According to transition-state theory with Eckart tunneling on PBE0-D3(BJ)//ωB97X-D3(BJ), the metathesis reaction SiH$_3$F + BH$_3$ → SiH$_4$ + BH$_2$F in the gas phase (remark: not checked against measurements) has a log10 rate constant (cm3 molecule-1 s-1, 100 °C, high-P limit) of -17.8, a log10 rate constant (cm3 molecule-1 s-1, 200 °C, high-P limit) of -16.7, a log10 rate constant (cm3 molecule-1 s-1, 300 °C, high-P limit) of -15.9 and a log10 rate constant (cm3 molecule-1 s-1, 400 °C, high-P limit) of -15.4. At the transition-state theory with Eckart tunneling on ωB97M-V//ωB97X-D3(BJ) level, the gas-phase reaction MoO2Br2 + SiCl(OSiH3)3 → MoO(OSi(OSiH3)3)Br2Cl (second reactant: a molecular model of a chloride; surface modeled: silica) (remark: not checked against measurements; another of the model's groups binds in the highest saddle, which may lie too low) shows a log10 rate constant (cm3 molecule-1 s-1, 100 °C, high-P limit) of -29.2, a log10 rate constant (cm3 molecule-1 s-1, 200 °C, high-P limit) of -26.7, a log10 rate constant (cm3 molecule-1 s-1, 300 °C, high-P limit) of -25.1 and a log10 rate constant (cm3 molecule-1 s-1, 400 °C, high-P limit) of -23.8. At the transition-state theory with Eckart tunneling on r2SCAN-D4//ωB97X-D3(BJ) level, the gas-phase reaction Ta(CH$_3$)$_3$Cl$_2$ + HI → Ta(CH$_3$)$_3$ClI + HCl (remark: the same calculation in ωB97M-V missed its lab check on rates) shows a log10 rate constant (cm3 molecule-1 s-1, 100 °C, high-P limit) of -21.8, a log10 rate constant (cm3 molecule-1 s-1, 200 °C, high-P limit) of -20.0, a log10 rate constant (cm3 molecule-1 s-1, 300 °C, high-P limit) of -18.8 and a log10 rate constant (cm3 molecule-1 s-1, 400 °C, high-P limit) of -17.9. According to transition-state theory with Eckart tunneling on PBE0-D3(BJ)//ωB97X-D3(BJ) (ωB97X-V for some structures), the gas-phase ligand exchange WHCl5 + BH3 → WH2Cl4 + BH2Cl (remark: not checked against measurements; in ωB97M-V at 300 °C it's limited by collisions, so only an upper bound; overstated, as the saddle lies below the reactants; another path may be far faster) has a log10 rate constant (cm3 molecule-1 s-1, 100 °C, high-P limit) of -9.2, a log10 rate constant (cm3 molecule-1 s-1, 200 °C, high-P limit) of -9.2, a log10 rate constant (cm3 molecule-1 s-1, 300 °C, high-P limit) of -9.1 and a log10 rate constant (cm3 molecule-1 s-1, 400 °C, high-P limit) of -9.1. According to transition-state theory with Eckart tunneling on PW6B95-D3(BJ)//ωB97X-D3(BJ), the gas-phase abstraction Pt(MeCp)(CH3)3 + O → Pt(MeCp)(CH2)(CH3)2 + OH (remark: not checked against measurements) has a log10 rate constant (cm3 molecule-1 s-1, 100 °C, high-P limit) of -10.9, a log10 rate constant (cm3 molecule-1 s-1, 200 °C, high-P limit) of -11.2, a log10 rate constant (cm3 molecule-1 s-1, 300 °C, high-P limit) of -11.3 and a log10 rate constant (cm3 molecule-1 s-1, 400 °C, high-P limit) of -11.4. According to transition-state theory with Eckart tunneling on ωB97M-V//ωB97X-D3(BJ), the metathesis reaction AlF$_3$ + BBr$_3$ → AlBrF$_2$ + BBr$_2$F in the gas phase (remark: not checked against measurements; in ωB97M-V at 300 °C it's limited by collisions, so only an upper bound; overstated, as the saddle lies below the reactants) has a log10 rate constant (cm3 molecule-1 s-1, 100 °C, high-P limit) of -9.6, a log10 rate constant (cm3 molecule-1 s-1, 200 °C, high-P limit) of -9.5, a log10 rate constant (cm3 molecule-1 s-1, 300 °C, high-P limit) of -9.5 and a log10 rate constant (cm3 molecule-1 s-1, 400 °C, high-P limit) of -9.5. At the transition-state theory with Eckart tunneling on PBE0-D3(BJ)//ωB97X-D3(BJ) level, the gas-phase reaction Ga(C$_2$H$_5$)$_3$ + CH$_3$CH$_2$OH → Ga(CH$_3$CH$_2$O)(C$_2$H$_5$)$_2$ + C$_2$H$_6$ (remark: the same calculation in ωB97M-V missed its lab check on rates) shows a log10 rate constant (cm3 molecule-1 s-1, 100 °C, high-P limit) of -18.2, a log10 rate constant (cm3 molecule-1 s-1, 200 °C, high-P limit) of -17.7, a log10 rate constant (cm3 molecule-1 s-1, 300 °C, high-P limit) of -17.2 and a log10 rate constant (cm3 molecule-1 s-1, 400 °C, high-P limit) of -16.9. According to transition-state theory with Eckart tunneling on PW6B95-D3(BJ)//ωB97X-D3(BJ), Pt(CH$_3$)$_2$(CO) + N$_2$H$_4$ → Pt(CH$_3$)$_2$(NH$_2$)$_2$(CO) (gas phase, oxidative addition) (remark: the same calculation in ωB97M-V missed its lab check on rates; spin-contaminated; may be far slower at low pressure) has a log10 rate constant (cm3 molecule-1 s-1, 100 °C, high-P limit) of -34.5, a log10 rate constant (cm3 molecule-1 s-1, 200 °C, high-P limit) of -30.3, a log10 rate constant (cm3 molecule-1 s-1, 300 °C, high-P limit) of -27.5 and a log10 rate constant (cm3 molecule-1 s-1, 400 °C, high-P limit) of -25.5. At the transition-state theory with Eckart tunneling on PBE0-D3(BJ)//ωB97X-D3(BJ) level, the gas-phase reaction between MoO$_2$Br$_2$ and HCOOH yielding the addition product MoO(HCOO)(OH)Br$_2$ (remark: not checked against measurements; may be far slower at low pressure) shows a log10 rate constant (cm3 molecule-1 s-1, 100 °C, high-P limit) of -17.2, a log10 rate constant (cm3 molecule-1 s-1, 200 °C, high-P limit) of -16.8, a log10 rate constant (cm3 molecule-1 s-1, 300 °C, high-P limit) of -16.5 and a log10 rate constant (cm3 molecule-1 s-1, 400 °C, high-P limit) of -16.2. According to transition-state theory with Eckart tunneling on r2SCAN-D4//ωB97X-D3(BJ), the gas-phase reaction Ti(CH$_3$)Cl$_3$ + CH$_3$OH → Ti(CH$_3$O)(CH$_3$)Cl$_2$ + HCl (remark: the same calculation in ωB97M-V missed its lab check on rates) has a log10 rate constant (cm3 molecule-1 s-1, 100 °C, high-P limit) of -15.2, a log10 rate constant (cm3 molecule-1 s-1, 200 °C, high-P limit) of -15.0, a log10 rate constant (cm3 molecule-1 s-1, 300 °C, high-P limit) of -14.8 and a log10 rate constant (cm3 molecule-1 s-1, 400 °C, high-P limit) of -14.6. According to transition-state theory with Eckart tunneling on r2SCAN-D4//ωB97X-D3(BJ), the gas-phase ligand exchange ReF6 + AlH(CH3)2 → ReHF5 + Al(CH3)2F (remark: not checked against measurements; overstated, as the saddle lies below the reactants; strong spin-orbit coupling is left out) has a log10 rate constant (cm3 molecule-1 s-1, 100 °C, high-P limit) of -12.3, a log10 rate constant (cm3 molecule-1 s-1, 200 °C, high-P limit) of -12.9, a log10 rate constant (cm3 molecule-1 s-1, 300 °C, high-P limit) of -13.2 and a log10 rate constant (cm3 molecule-1 s-1, 400 °C, high-P limit) of -13.4. According to transition-state theory with Eckart tunneling on PBE0-D3(BJ)//ωB97X-D3(BJ), the gas-phase protolysis NbH2Cl3 + H2 → NbH3Cl2 + HCl (remark: the same calculation in ωB97M-V missed its lab check on rates) has a log10 rate constant (cm3 molecule-1 s-1, 100 °C, high-P limit) of -28.3, a log10 rate constant (cm3 molecule-1 s-1, 200 °C, high-P limit) of -24.9, a log10 rate constant (cm3 molecule-1 s-1, 300 °C, high-P limit) of -22.6 and a log10 rate constant (cm3 molecule-1 s-1, 400 °C, high-P limit) of -21.1.